Ag at the Σ3 (111)[1-10] symmetric tilt grain boundary in bcc Mo, with 1.45 solute atoms per square nanometre
functional: r2SCAN
remark: this method missed its lab check
segregation energy at the most favorable segregation site, referenced to the lowest-energy bulk Mo site (negative means segregation is favorable): -1.32 eV